Calculated properties

ordered CaMo0.5W0.5O4 (#82) was studied in RPBE (remark: doubtful: it includes the strain energy of another functional's geometry), where its enthalpy of mixing ΔH_mix from the I41/a end members CaMoO4 and CaWO4 equals 0.132 meV/atom.